Calculated properties

hafnium zirconate (P-1, no. 2), element: O by r²SCAN, initial state alone → average oxygen 1s XPS binding energy (initial-state estimate) 526.42 eV, site-to-site spread (max − min) of O 1s binding energies in the initial-state approximation 0.52 eV
FeTi$_2$O$_2$(PO$_4$)$_2$ (P2$_1$/c, no. 14), element: O by r²SCAN, initial state alone → average oxygen 1s XPS binding energy (initial-state estimate) 529.38 eV, site-to-site spread (max − min) of O 1s binding energies in the initial-state approximation 0.62 eV